DFT results

Q: What does r²SCAN give for an In atom (bonded to 5 O; to 6 O without the defect; 2.66 Å from the defect) at an O vacancy holding one H (charge -1; as H on metal; the missing O was bonded to 2 In, 1 Ga and 1 Zn; nearest metals In at 1.9 Å, Ga at 1.9 Å, Zn at 2.0 Å, In at 2.7 Å and Ga at 3.6 Å) in amorphous InGaZnO4 generated with a cooling rate of 270 K/ps (remark: such values missed their lab check, which had only other elements; a learned potential made the glass; it may ionize in a larger cell; metals trap two of the electrons, and in HSE06 such forms are almost never as stable as charge +1)?
A: The ¹¹⁵In quadrupolar coupling constant C_Q is -143 MHz and the asymmetry parameter of the nuclear quadrupole interaction is 0.71.